Calculated properties

Calculations on rhombohedral RbYTe2 in R-3m with r²SCAN yield a computed bandgap of 1.71 eV.
Calculations on tetragonal Sr3Ni2O5Cl2 in I4/mmm with HSE06 yield a computed bandgap of 0.00 eV.
With HSE06, we obtain for tetragonal Cs2PbCl2F4 in I4/mmm a computed bandgap of 3.92 eV.
With PBEsol, we obtain for Sr2MnMoO6 in Fm-3m a computed bandgap of 0.00 eV.
Calculations on trigonal BiThTe2 in P-3m1 with r2SCAN+rVV10 yield a computed bandgap of 0.00 eV.
Calculations on NaCuMg3Se4 in Pmm2 with r²SCAN yield a computed bandgap of 1.64 eV.
Calculations on kesterite Cu2ZnSiTe4 with r2SCANh yield a computed bandgap of 1.33 eV. In the lab, Cu2ZnSiTe4 (tetragonal, I-42m) shows a band gap of 1.47 eV.
Calculations on Ta3Nb2B6 in Amm2 with PBE yield a computed bandgap of 0.00 eV.
With HSE06, we obtain for tetragonal RbAlSiS4 in I-4 a computed bandgap of 4.73 eV.
With DD-r2SCANH with spin-orbit coupling, we obtain for cubic CsRb3Cl4 in Im-3m a computed bandgap of 8.47 eV.
Calculations on rhombohedral KSbF6 in R-3 with HSE06 yield a computed bandgap of 7.67 eV.
With r2SCAN+U, we obtain for rhombohedral Mn2Mo3O8 in R3m a computed bandgap of 1.66 eV.
Calculations on tetragonal LiFeS2 in I-42d with r²SCAN yield a computed bandgap of 1.30 eV.
With HSE06, we obtain for orthorhombic Mg2HgF6 in Pbcn a computed bandgap of 4.69 eV.
With HSE06, we obtain for rock-salt InN in Fm-3m a computed bandgap of 0.96 eV. As measured, InN (phase not stated) has a band gap of 0.7 eV (typical value).
With HSE06, we obtain for tetragonal Cs2PdCl2F4 in I4/mmm a computed bandgap of 2.94 eV.
Calculations on cubic CsBiKrF6 in F-43m with HSE06 yield a computed bandgap of 4.91 eV.
Calculations on K2CuP in Cmcm with HSE06 yield a computed bandgap of 1.88 eV.
With GW (G₀W₀@r2SCAN), we obtain for trigonal HfZr2Se4S2 in P-3m1 (start: r²SCAN) a computed bandgap of 1.40 eV.
With r²SCAN, we obtain for trigonal Hf3OsC2 in P-3m1 a computed bandgap of 0.00 eV.
With r2SCAN+rVV10, we obtain for tetragonal CsLi2BP2 in I4/mmm a computed bandgap of 2.05 eV.
With HSE06, we obtain for monoclinic K3As7 in P2_1/m a computed bandgap of 1.75 eV.
With evGW0, we obtain for geikielite (MgTiO3) in R-3 a computed bandgap of 6.43 eV. As measured, it has a band gap of 3.7 eV (geikielite).
With HSE06, we obtain for RbMnCl3 in Pm-3m a computed bandgap of 5.44 eV.